Crystal, Space group, Case, Functional, Result
Zr₂B, R-3m, -, r2SCAN meta-GGA, surface energy of the most stable facet and termination in the B-rich limit 1.80 J m-2
Rh₃SnB, I4/mcm, rich: B, r2SCAN meta-GGA, surface energy of the most stable facet and termination in the B-rich limit 1.15 J m-2; electron work function of the most easily formed surface with its most stable termination in the boron-rich limit 4.34 eV